First-principles data

ωB97M-V//ωB97X-D3(BJ) predicts that the gas-phase dissociation CoCp(C2H4)⁻ → Co(C2H4)⁻ + Cp (remark: not checked against measurements; a ground state's spin is unsure; spin-contaminated) has a dissociation energy at 0 K of 4.09 eV.
r2SCAN+rVV10 predicts that Lu-substituted Al$_{0.67}$Sc$_{0.33}$N in the layered hexagonal phase, kept flat, with Lu at 8.33% cation-site occupancy (zero external stress, random alloy modelled by one Al$_{28}$Sc$_{16}$Lu$_{4}$N$_{48}$ SQS) has an ECN of Al of 4.5, an average first-shell bond length of Al of 1.984 angstrom, an ECN of Sc of 4.8, an average first-shell bond length of Sc of 2.120 angstrom, an ECN of Lu of 4.9 and an average first-shell bond length of Lu of 2.185 angstrom.
PBEsol gives Σ3 (112)[1$\bar{1}$0] symmetric tilt grain boundary of CsCl-structured NiAl with N in interstitial sites (solute concentration per unit boundary area: 1.24 nm⁻²) (remark: not checked against measurements) a ΔE$_{seg}$, most stable site, referenced to the like site in bulk NiAl (negative for binding) of -0.65 eV.
HISS predicts that an O vacancy with added N near the interface of orthorhombic Hf0.5Zr0.5O2(100) on amorphous SiO2 (depth into orthorhombic Hf$_{0.5}$Zr$_{0.5}$O$_{2}$ from interface 1: 0.7 Å) (remark: one site in one model; includes a wider rearrangement of the stack; its depth differs with its charge; not checked against measurements) has a binding energy (positive if bound) relative to a free N atom (Fermi level at the VBM of orthorhombic Hf0.5Zr0.5O2) of 7.54 eV.
r2SCAN predicts that Y,Ta-codoped polar orthorhombic ZrO$_{2}$ (Pca2₁) with 12.5% Y and 12.5% Ta on the cation sites (zero stress, single Zr$_{24}$Y$_{4}$Ta$_{4}$O$_{64}$ SQS cell, homogeneous polarization switching with polar and spacer layers interchanged) (remark: not checked against measurements) has an energy difference between the reversed and initial states at fixed dopant positions of -6.6 meV per formula unit and a c-axis spontaneous polarization, half the polarization change on switching of 49.6 μC/cm².
ωB97M-V//r2SCAN+rVV10 gives (cyclopentadienyl)tris(dimethylamido)hafnium adsorbed on a full inhibitor layer of acetylacetone (enol) (bound by Hacac + OH* → C5H7O2* + H2O; 3.3 per nm²) on amorphous HfO2 with 6.7 OH per nm² (1.19 nm² cell) (remark: not checked against measurements; one patch of a glass that a learned potential made) an adsorption energy of the intact molecule, negative when bound of -0.88 eV.
LAK with a full core hole on r2SCAN geometries gives an O atom (neighbours Ga at 1.84 Å (which has 4 O), Zn at 1.88 Å (3 O), Ga at 1.98 Å (3 O); 3.1 Å from the defect) at an O vacancy (charge 0; the missing O was bonded to 1 Ga and 2 Zn; nearest metals Ga at 1.5 Å, Zn at 1.7 Å, Zn at 2.8 Å, In at 3.1 Å and Ga at 3.6 Å) in low-density amorphous InGaZnO$_{4}$ (4.75 g/cm³) (broadened by 1 eV, energy scale aligned to the experimental peak of ZnO) (remark: not checked against measurements; a learned potential made the glass) an absolute height of the 1st of 3 peaks in the oxygen K-edge absorption spectrum of 1.16 Mb, an O K-edge absorption cross section at the 2nd of 3 peaks of 0.89 Mb and an oxygen K-edge X-ray absorption cross section at peak 3 of 3 of 0.54 Mb.
B3LYP-D4/C-PCM with no outer waters gives the neutral complex [PtCl(OH)(H$_{2}$O)$_{2}$] in water (four-coordinate square planar, total spin 0) a platinum–chlorine bond length of 2.296 angstrom, a Pt–OH bond length of 1.978 angstrom and a bond length R(Pt–OH₂) of 2.115 angstrom.
r2SCAN+rVV10//rev-vdW-DF2 gives the elementary step CH$_{2}$CC* + * → CH$_{2}$* + C2* on Mo(111) (remark: the same calculation in rev-vdW-DF2 missed its lab check) an activation barrier relative to the adsorbed reactant of 0.81 eV.
HSE06 (relaxed in HSE06) gives fluorine substituting for oxygen in amorphous Ga$_{2}$O$_{3}$ (remark: a learned potential made the glass; not checked against measurements) a transition energy E(+1/-1), standard deviation over sites of 0.20 eV.
LDA on r2SCAN+rVV10 geometries gives an isolated slab with 5 metal-atom layers built from bulk P21/c ZrO$_{2}$ in the ($\bar{1}$11) orientation (1 added O (peroxo) per side per 44 Å² cell) (remark: not checked against measurements) a surface energy γ (mean of both faces, relative to the crystal and free O2 at 0 K) of 1.20 J m⁻², a relative energy (references: bulk monoclinic P21/c and free O$_{2}$, 0 K) of 333.3 meV per cation, an oxygen adsorption energy E$_{ads}$ per adatom in the peroxo configuration, with respect to the clean film and O$_{2}$ (exothermic if negative) of -0.250 eV and an absolute electrostatic potential energy difference between the vacuum regions on either side of the slab of 0.00 eV.
transition-state theory with Eckart tunneling on r2SCAN-D4//ωB97X-D3(BJ) predicts that the gas-phase ligand exchange MoH2Cp2 + Zn(C2H5)2 → MoH(C2H5)Cp2 + ZnH(C2H5) (remark: not checked against measurements; part of the path wasn't followed, so the barrier may be higher) has a log10 of the high-pressure-limit rate constant (cm³ molecule⁻¹ s⁻¹) at 100 °C of -36.2, a log10 of the high-pressure-limit rate constant (cm³ molecule⁻¹ s⁻¹) at 200 °C of -31.9, a log10 of the high-pressure-limit rate constant (cm³ molecule⁻¹ s⁻¹) at 300 °C of -29.2 and a log10 of the high-pressure-limit rate constant (cm³ molecule⁻¹ s⁻¹) at 400 °C of -27.2.